Within HSE06 on r2SCAN geometries, an O atom (bonded to 1 In, 1 Ga and 1 Zn at 1.86 to 2.17 Å) in amorphous 1:2:1 indium-gallium-zinc oxide (defect-free quenched configuration #7) (remark: such values missed their lab check; a learned potential made the glass) is found to have a ¹⁷O NMR quadrupolar coupling parameter C_Q of 5.33 MHz.
Within DFT (r2SCAN), an O atom (bonded to 2 In and 1 Ga; to 3 In and 1 Ga without the defect; 3.66 Å from the defect) at interstitial H (charge -1; as a hydroxyl; nearest metals Ga at 2.5 Å, Ga at 2.6 Å, In at 2.7 Å, In at 3.2 Å and Ga at 3.2 Å) in amorphous In-Ga-O with In:Ga = 1:2 (remark: such values missed their lab check; a learned potential made the glass; metals trap two of the electrons, and in HSE06 such forms are almost never as stable as charge +1) is found to have a ¹⁷O NMR quadrupolar coupling parameter C_Q of 5.46 MHz and a quadrupolar asymmetry of 0.30.
An O vacancy holding one H (charge 0; as H on metal; the missing O was bonded to 2 In and 1 Zn; nearest metals Zn at 2.0 Å, In at 2.1 Å, In at 2.6 Å, Zn at 2.8 Å and Zn at 3.0 Å) in amorphous In-Zn-O with In:Zn = 1:5 was studied in HSE06 on r2SCAN geometries (remark: not checked against measurements; a learned potential made the glass; it may ionize in a larger cell; this form is never the stable one in HSE06), where its RMS field spread σ_B of the whole In, Ga and H EPR hyperfine pattern about its center of gravity equals 281.1 mT, its RMS field spread σ_B of the whole In, Ga and H EPR hyperfine pattern about its center of gravity (largest single-nucleus contribution excluded) equals 9.7 mT and its spin participation ratio (as a fraction of a cell of about 150 atoms) equals 0.054.
A silicon–titanium defect pair (Si_C–Ti_Si) in 4H-silicon carbide (4H polytype, q = +3, S = 1/2, kk configuration on C and Si sites, near-Cs symmetry) was studied in hybrid DFT (HSE06) (remark: the ground state is unsure), where its N↑ − N↓ summed over all C atoms equals 0.16 electrons, its N↑ − N↓ summed over all Si atoms equals 0.25 electrons and its N↑ − N↓ summed over all Ti atoms equals 0.59 electrons.
Within HSE06 (relaxed in HSE06), the F_O defect in a-In-Ga-Zn-O with a cation ratio of In:Ga:Zn = 1:3:6 (O site, original bond lengths 1.82 Å (Ga), 1.87 Å (Zn), 1.94 Å (Zn)) (remark: a learned potential made the glass; not checked against measurements; one site in one model) is found to have a Fermi level, counted upwards from the conduction band minimum, at which the ion takes two electrons and parts into a neutral O vacancy and a distant ion (charge +1) of -0.12 eV.
Within hybrid DFT (HSE06), an aluminum–vacancy defect pair (Al_Si–V_O) in zircon-type ZrSiO₄ (most stable configuration of each charge state) (remark: not checked against measurements) is found to have a lowest eigenvalue of the elastic dipole tensor in charge state +1, with the Fermi level at the VBM (positive for lattice expansion) of -2.6 eV, a median eigenvalue of P_ij for q = +1 and E_F = E_v (positive = lattice expansion) of 3.8 eV and a largest eigenvalue of the defect force-dipole tensor at charge +1, with the Fermi level at the valence band edge (positive when the defect expands the lattice) of 14.1 eV.
Within DFT (PBEsol), a free-standing 1.19 nm thick (0001) film of Co [P63/mmc] (6 atomic layers, with 9.6 Cl atoms/nm² adsorbed in an ordered layer on the top face, 300 K, current along [11-20], by projection on atomic spheres) (remark: the adsorbed atoms are so close that they probably repel and overlap) is found to have a G_ads/G_total (ballistic, adsorbed Cl) of 3.6 %, a fraction of the ballistic conductance carried by layer 1 from the top of 17.5 %, a fraction of the ballistic conductance carried by layer 2 from the top of 13.8 %, a fraction of the ballistic conductance carried by layer 3 from the top of 15.2 %, a fraction of the ballistic conductance carried by layer 4 from the top of 17.3 % and a fraction of the ballistic conductance carried by layer 5 from the top of 13.9 %.
Within a mean-field microkinetic model on RPBE//rev-vdW-DF2 (worse than guessing on published processes), Mo thermal ALD on Mo(111) with MoOCl₄ as the precursor and Si₂H₆ as the co-reactant (doses: 10 Pa for 2 s then 100 Pa for 10 s, with 5 s purges) (remark: this model missed its lab check; some by-products' volatility is assumed; no growth of Mo, with solid MoSi2 favoured; that may be false, as this functional puts deposition too far uphill) is found to have a net growth per cycle (GPC) of Mo at 100 °C of 0.00 atoms/nm².